Simulation summary

compound & symmetry & system & method & remark & result \\
\hline
fluorinated monoclinic HfO2(-111) surface (18.3 F/nm²) & - & surface O atom (bonded to 3 Hf; 3.2 Å below the adsorbate-free surface's top heavy atom) beside intact adsorbed SiMe2(NMe2)2, surface coverage 0.76 nm⁻² & r²SCAN on r²SCAN+rVV10 geometries & the surface is metastable, as it has a lower form; a bond of the surface opens & Bader charge of O (ground state) -1.27 e; Bader charge of O (with the core hole, counting its charge) -0.77 e \\
a-InGaZnO4 with OH coverage of 6.9 nm⁻² & - & O atom (bonded to C and Si, and to Ga of the surface) of intact adsorbed Si(OEt)4, surface coverage 0.86 nm⁻² & r²SCAN on r²SCAN+rVV10 geometries & one small patch, and a learned potential made the glass; the surface is metastable, as it has a lower form; partly dissociated, with a bond stretched by over 18%; a bond of the surface opens & Bader charge of O (ground state) -1.28 e; Bader charge of O (with the core hole, counting its charge) -0.76 e; adsorbate's gain of Bader electrons with the core hole (which overstates the charge transfer) 0.21 \\
α-Al2O3 & R-3c & vacancy of O next to a vacancy of O, charge 0 & r2SCAN & the vacancy's electrons may be shared out unevenly & Bader charge of O (mean over 2 atoms 3.4 Å from the defect's centre) -1.68 e; Bader charge of O (mean over 2 atoms 3.8 Å from the defect's centre) -1.70 e; Bader charge of O (mean over 2 atoms 5.0 Å from the defect's centre) -1.67 e \\
α-quartz SiO2 & P3_221 & H_i-Sn_Si complex, charge +1, atom: O with 1 H at 1.00 Å, 1 Si at 1.71 Å and 1 Sn at 2.09 Å, 1.0 Å from the defect & r2SCAN & - & Bader charge of O (ground state) -1.45 e; change in the Bader charge of O (from the perfect crystal) 0.17 e \\
hydroxylated wurtzite ZnO(0001), with 5.6 bridging OH per nm² & - & surface O atom (bonded to Zn, and to Zr of the adsorbate; 0.5 Å above the adsorbate-free surface's top heavy atom) beside the adsorbed product of the step O-H* + ZrCl4 → O-ZrCl3* + HCl, coverage 0.92 per nm² & r²SCAN on r²SCAN+rVV10 geometries & the slab has an unscreened polarization field; the product may have lower forms & Bader charge of O (ground state) -1.16 e; Bader charge of O (with the core hole, counting its charge) -0.72 e \\
4H-SiC & P6_3mc & O_i-P_C complex, 4H polytype, charge -1, on the C site with 4 Si at 1.89 Å, atom: O with 3 Si at 1.65 to 1.73 Å, part of the defect & r2SCAN & - & Bader charge of O (ground state) -1.72 e \\